Calculated properties

Q: What does transition-state theory on rev-vdW-DF2//r2SCAN+rVV10 give for the reaction Ru(tmm)(CO)3 → C7H5O3Ru* + H* (by C-H scission; Ru(tmm)(CO)3 = tricarbonyl(trimethylenemethane)ruthenium) at a full inhibitor layer of trimethylamine (bound by NMe3 → C3H8N* + ½ H2; 3.2 per nm²), less one molecule per cell, on bare ruthenium(0001) (1.57 nm² cell, gas at 10 Pa) (remark: not checked against measurements; from a constrained structure, not a true saddle; other bonds change too; the rate leaves out the wait in a deeper state, so may be far too fast; the top may be a constrained point on the way into the layer; with estimated vibrations)?
A: The Arrhenius activation energy of the reaction from the adsorbed state (250 °C) is 0.35 eV, the log10 of the rate constant of the reaction from the adsorbed state in s⁻¹ (250 °C) is 9.5, the log10 of the reverse rate constant in s⁻¹ (250 °C) is -15.6 and the log10 of the reaction probability per collision (250 °C) is -2.9.